DFT results

At the PBEsol level, Cu (space group Fm3̄m) (in compression along [100], other stresses relaxed) (remark: not checked against measurements) shows an ideal compressive strength (first peak of the true stress) of 3.93 GPa and an engineering compressive strain at the peak stress of 8.6 %. At the ωB97M-V/C-PCM//B3LYP-D4 level, the aqueous oxidation of the Si-Si bond of SiH3-SiH3 (a cluster model of silicon) by H2O2 (3 further explicit waters, etchant at 1 mol/L, multistep oxidation) (remark: this method missed its lab check; the change with temperature is unreliable) shows a log10 of the Eyring rate per bond in s⁻¹ (80 °C, 1 mol/L of etchant) of -10.0. According to PBEsol, Ce-doped m-Hf₀.₅Zr₀.₅O₂ (P21/c), 6.25 cat% Ce (clamped to the polar phase's (111) plane at -1% biaxial strain, in its own lowest orientation, one quasi-random Hf15Zr15Ce2O64 cell) (remark: not checked against measurements; the monoclinic phase is strongly distorted) has a mean static permittivity (at fixed strain) of 27.3, a static permittivity normal to the film (at fixed strain, with its long axis at about 55° to the film's normal, its twofold axis at about 55° to the film's normal and the normal within its acute angle) of 25.4, a mean optical permittivity of 5.28, a lowest principal static permittivity (at fixed strain) of 18.2, a middle principal static permittivity (at fixed strain) of 25.0 and a highest principal static permittivity (at fixed strain) of 38.6. According to r2SCAN, an In atom (neighbours O at 2.15, 2.25, 2.26, 2.39 and 2.45 Å; nearest metal Ga at 3.10 Å; 1.84 Å from the defect) with the most spin in its sphere at an O vacancy (charge +1; the missing O was bonded to 3 In; nearest metals In at 1.8 Å, In at 2.3 Å, In at 2.4 Å, Ga at 2.9 Å and Ga at 3.5 Å) in amorphous InGaZnO4 (cooled at 3 K/ps) (remark: not checked against measurements; a learned potential made the glass; it may ionize in a larger cell; this method's Ga and In couplings were 30 to 70% too small in two measured radicals; the isotropic part lacks core polarization; this form is never the stable one in HSE06) has an isotropic ¹¹⁵In hyperfine coupling of 4279 MHz, a principal ¹¹⁵In hyperfine value (smallest in size) of 4223 MHz, a principal ¹¹⁵In hyperfine value (middle in size) of 4224 MHz and a principal ¹¹⁵In hyperfine value (largest in size) of 4388 MHz. According to harmonic transition-state theory on rev-vdW-DF2, the reaction BHCl2* → BCl2* + H* on Co(0001) (remark: this method missed its lab check on barriers) has a log10 of the forward rate constant in s⁻¹ (200 °C) of 11.5, a log10 of the forward rate constant in s⁻¹ (300 °C) of 12.0, a log10 of the forward rate constant in s⁻¹ (400 °C) of 12.3, a log10 of the backward rate constant in s⁻¹ (300 °C, per site at unit coverages) of 12.3 and a log10 of the reaction probability per collision from the gas (300 °C) of 0.0. According to transition-state theory on ωB97M-V//r2SCAN+rVV10, the reaction [C5H9O2]* + Mo(CO)6 → [C5H9O2]Mo(CO)5* + CO at a full inhibitor layer of pivalic acid (bound by tBuCOOH + OH* → C5H9O2* + H2O; 2.8 per nm²) on a-SiO₂ (4.1 OH/nm²) (1.45 nm² cell, gas at 10 Pa) (remark: not checked against measurements; one patch of a glass that a learned potential made; the slab has a lower form; with estimated vibrations) has a Arrhenius activation energy of the reaction from the adsorbed state (250 °C) of 1.39 eV, a log10 of the rate constant of the reaction from the adsorbed state in s⁻¹ (250 °C) of -0.7, a log10 of the reverse rate constant in s⁻¹ (250 °C) of 8.6 and a log10 of the reaction probability per collision (250 °C) of -12.5. At the HISS level, vanadium at a substitutional site in Si (net spin 1 μB at charge 0 and 2 μB at charge -1) (remark: the spin is unsure; such values missed their lab check) shows a vertical emission energy if radiative (electron capture at charge 0) of 1.06 eV, a vertical photoionization energy (electron release from charge -1) of 1.14 eV, a vertical emission energy if radiative (hole capture at charge -1) of 0.28 eV and a vertical photoionization energy (hole release from charge 0) of 0.36 eV. According to a mean-field microkinetic model on RPBE//rev-vdW-DF2 (worse than guessing on published processes), thermal ALD of Rh on the Rh(211) surface from alternating pulses of [RhCl(CO)₂]2 and Al(CH₃)₃ (doses: 10 Pa for 2 s then 100 Pa for 10 s, with 5 s purges) (remark: this model missed its lab check; every site acts as a step edge in the model; the model has no sink for the precursor's carbon, so any that stays limits growth; saturation is unsure, as dense layers rebuild the surface; no growth of Rh, with solid C favoured; that may be false, as this functional puts deposition too far uphill) has a net Rh growth per cycle (100 °C) of 0.00 atoms/nm², a net Rh growth per cycle (200 °C) of 0.00 atoms/nm², a net Rh growth per cycle (300 °C) of 0.00 atoms/nm² and a net Rh growth per cycle (400 °C) of 0.00 atoms/nm².